DFT results

| crystal | system | functional | remark | result |
|---|---|---|---|---|
| unmodified aluminum (111) | ordered monolayer of the alkyne C20H38 (R-C≡CH → RCC* + ½ H2, R = octadecyl), 2-molecule cell, 4.15 molecules/nm² | optB88-vdW on rev-vdW-DF2 geometries | this kind of calculation missed its lab check; such changes were mostly too negative; noisy by about 0.05 eV; a thicker slab binds a little more weakly | work function change upon coating -0.98 eV |
| clean rutile TiO2(110) | ordered monolayer of the sulfonic acid C12H26O3S (R-SO3H → RSO3* + H*, R = dodecyl, H* on a surface anion), 2-molecule cell, 3.49 molecules/nm² | r²SCAN+rVV10 on rev-vdW-DF2 geometries | this kind of calculation missed its lab check; sensitive to the slab's thickness; such changes were mostly too negative | work function shift ΔΦ on coating (vacuum-level step, excluding band bending) -0.88 eV |